Simulation summary

Task: estimate the r2SCAN+rVV10 result for a short-circuited ZrN(111)/Hf₀.₅Zr₀.₅O₂(001)/ZrN(111) capacitor with a polar Pca2_1 film and Zr-terminated electrodes (8 cation planes thick, ordered alloy, rock-salt ZrN strained to fit the film, abrupt single-domain model, polarization counted from cubic fluorite, at the interface that the polarization points away from) (remark: not checked against measurements; the electrode is strained by up to 6.7%).
Answer: areal number density of zirconium–zirconium contacts between film and electrode 11.4 per nm², shortest interatomic distance between zirconium in the film and zirconium in the electrode 3.08 Å and average Zr(film)–Zr(electrode) contact distance 3.49 Å